compound	symmetry	case	functional	remark	result
amorphous SiO2 bearing 4.1 OH groups per square nanometer	-	Zr atom (in C2H6NZr; bonded to N, and to 4 O of the surface) of the adsorbed product of the step O-H* + (O)2Zr(NMe2)2* → (O)3Zr(NMe2)* + HNMe2 (earlier: Zr(NMe2)4 binds at O-H and loses NMe2 as HNMe2, then the grafted group loses NMe2 as HNMe2 to another O-H), coverage 0.69 per nm²	r2SCAN on r2SCAN+rVV10 geometries	one small patch, and a learned potential made the glass; the surface is metastable, as it has a lower form; the product may have lower forms	atoms-in-molecules (AIM) charge on Zr in the ground state 2.56 e; net Bader charge of the core-ionized zirconium atom, core-hole charge included 2.57 e; increase in the adsorbate's Bader electron population with the core hole (an overestimate of the charge transfer) 0.57
baddeleyite (ZrO2)	-	lanthanum–nitrogen complex (La(Zr)–N(O)), charge 0, on the O site with 4 Zr at 2.15 to 2.27 Å	r²SCAN	-	Bader atomic charge at a single Zr site (distance to defect centre: 5.0 Å) 2.64 e
IrO2	P42/mnm	vacancy-mediated zirconium diffusion, on Ir's site, paired with a vacancy of Ir	r²SCAN	a structure wasn't relaxed in its final electronic state	Bader atomic charge of zirconium in the transition-state configuration 2.70 e; Zr magnetic moment at the saddle point 0 μ_B; defect relaxation volume in the saddle-point configuration 9.4 Å^3; shortest Zr–O separation in the transition-state geometry 2.03 Å
hexagonal La2O3	-	silicon–zirconium complex (Si(La)–Zr(La)), charge +2, atom: Zr with 6 O at 2.10 to 2.20 Å, part of the defect	r²SCAN	-	QTAIM atomic charge of Zr in the ground state 2.61 e
OH-terminated m-HfO2(-111) (terminal OH: 2.3 nm⁻², bridging OH: 2.3 nm⁻²)	-	Zr atom (in C7H12NOZr; bonded to O, N and 5 C, and to 2 O of the surface) of the adsorbed product of the step O-Zr(C5H5)(NMe2)2* + H2O → O-Zr(C5H5)(NMe2)(OH)* + HNMe2 (earlier: ZrCp(NMe2)3 binds at O-H and loses NMe2 as HNMe2), coverage 0.76 per nm²	r2SCAN on r2SCAN+rVV10 geometries	the product may have lower forms	atoms-in-molecules (AIM) charge on Zr in the ground state 2.40 e; net Bader charge of the core-ionized zirconium atom, core-hole charge included 2.32 e; increase in the adsorbate's Bader electron population with the core hole (an overestimate of the charge transfer) 0.41